| crystal | space group | system | method | remark | result |
|---|---|---|---|---|---|
| La2MoO6 | I41/acd, no. 142 | sodium replacing molybdenum, 1 in 4 | PBEsol | doubtful: the cell isn't fully relaxed | substitutional energy 11.50 eV |
| Ti3Si2 | P4/mbm, no. 127 | - | PBEsol+DMFT | - | calculated VBM–CBM gap 0.00 eV |
| LiBa2RuO6 | Fm-3m, no. 225 | - | optB88-vdW | - | magnetization M 0.03 Bohr magnetons per atom |
| TaWAu (100) surface | P4/nmm, no. 129 | 4.9 Å film | r2SCAN+SOC | - | mean density of states in a window of roughly ±0.2 eV centred on EF 0.547 states/eV per atom |
| Ge2SiC | Pm, no. 6 | neutral germanium vacancy defect (site 2 of 6), 24-atom cell | r2SCAN | - | mean outward displacement of first-shell atoms from the defect site -0.216 angstrom; maximum change in position of a host atom 0.349 angstrom |
| TaMo3Se7Te | P3m1 | neutral Se vacancy (site 2 of 7), 36-atom cell | HSE06 | - | mean density of states in a window of roughly ±0.4 eV centred on EF 0.111 states/eV per atom |
| NaAg3ZrSe4 | P-43m, no. 215 | strontium replacing sodium, 1 in 4 | r2SCAN | - | lattice parameter along the a axis 6.349 angstrom; ⟨d⟩ from the doped site to its 4 NNs 2.999 angstrom; relative change in mean atomic volume 1.850 % |
| InGa2Al3P6 | P3m1, no. 156 | neutral phosphorus vacancy defect (next to 3 Al and 1 Ga), 48-atom cell | r2SCAN+rVV10 | doubtful | M_tot per cell 0.996 μB |
| MgCd3Hg2S6 | Cm, no. 8 | gallium replacing mercury (site 1 of 2), 1 in 6 | PBEsol | - | substitutional energy -0.48 eV |
| Sr3LaFe4O12 | Im-3m, no. 229 | neutral antisite lanthanum on the strontium sublattice, 40-atom cell | HSE06 | - | mean density of states in a window of roughly ±0.4 eV centred on EF 0.080 states/eV per atom; M_tot per cell 35 μB; maximum site-projected spin moment 3.821 μB |
| MnGaGe | P4/nmm, no. 129 | - | HSE06 | - | V/N 17.3 Å3/atom |
| Na2CS3 | C2/c, no. 15 | neutral antisite sulfur on the carbon sublattice, 36-atom cell, from the pure elements | PET-OMAD-S (machine-learned potential) | - | ΔEf -0.34 eV |
| Sr2TaNbN2O4 | I4, no. 79 | - | PBEsol | - | effective mass of electrons 0.53 m_0 |
| Zr3RhCu2Al3 | P-62m, no. 189 | gallium replacing aluminum, 16.7% Ga | r2SCAN | - | lattice parameter along the a axis 6.566 angstrom; c lattice constant 4.036 angstrom; ⟨d⟩ from the doped site to its 12 NNs 2.860 angstrom; relative change in mean atomic volume -0.286 % |
| Hf4SnS3Se7 | P3m1, no. 156 | indium replacing hafnium (site 2 of 4), 1 in 12 | HSE06+D3(BJ) | doubtful: a missing or small moment may come from starting with too little spin, or none | calculated widest band gap in the vicinity of the Fermi level 1.004 eV; calculated gap between the highest occupied and lowest unoccupied levels 0.000 eV; M_tot per cell 0.002 μB; maximum site-projected spin moment 0.002 μB |
| Sr2Au2Sb | C2/m, no. 12 | neutral antisite antimony on the gold sublattice, 30-atom cell | r2SCAN | - | mean outward displacement of first-shell atoms from the defect site 0.107 angstrom; maximum change in position of a host atom 0.384 angstrom |